Compound & System & Theory & Remark & Indium 3d core-level binding energy minus its mean value in the film without defects [eV] \\
\hline
a-InGaZnO$_4$ (cooling rate 270 K/ps) & In atom (with a share of the trapped electrons; neighbours O at 2.17, 2.24, 2.26, 2.26 and 2.49 Å; nearest metal In at 2.95 Å; 4.81 Å from the defect) at an O vacancy holding one H (charge -1; as H on metal; the missing O was bonded to 2 In and 1 Ga; nearest metals Ga at 1.6 Å, In at 2.1 Å, In at 2.7 Å, Ga at 3.5 Å and Ga at 3.6 Å) & HSE06 ΔSCF on r2SCAN geometries & not checked against measurements; a learned potential made the glass; it may ionize in a larger cell; metals trap two of the electrons, and in HSE06 such forms are almost never as stable as charge +1; without the cell's charged background, about 0.2 eV higher per unit of positive charge & -0.24 \\